Calculated properties

compound, method, remark, ΔE_ads from the free atom (negative = exothermic) [eV]
Re on 1L 1T-ZrS2 (one adsorbed atom), HSE06+D3(BJ)//r2SCAN+rVV10, the same calculation in r2SCAN+rVV10 missed its lab check on metal adatoms, -4.042
"a single Na adatom on Ru(0001), with a full layer of H in fcc hollows", rev-vdW-DF2, the same calculation in r2SCAN+rVV10 missed its lab check on metal adatoms, -2.033
single W adatom on Ta(110) with Pt in a quarter of its top layer, GGA-PBEsol, the same calculation in r2SCAN+rVV10 missed its lab check on metal adatoms; the added element's arrangement is assumed, -7.187
a single Al adatom on bare TiC(100), rev-vdW-DF2, the same calculation in r2SCAN+rVV10 missed its lab check on metal adatoms, -2.800